We ran RPBE on diffusion of Co along the Σ11 (332)[1-10] symmetric tilt GB in fcc Cu (remark: the same calculation in r2SCAN missed its lab check) and found that its migration barrier of the Co_Cu–V_Cu complex in the [1-10] direction is 0.71 eV, its migration barrier of the Co_Cu–V_Cu complex in the [11-3] direction is 0.82 eV, its energy barrier for Co interstitial or interstitialcy migration along [1-10] is 0.40 eV and its energy barrier for Co interstitial or interstitialcy migration along [11-3] is 1.11 eV.